Simulation summary

With DFT-r2SCAN, we obtain for Cm2Sn2O7 in Fd-3m, #227 a mean net atomic charge of curium from Bader analysis of 2.16 e, a Bader partial charge averaged over Sn sites of 2.57 e and a Bader partial charge averaged over O sites of -1.35 e.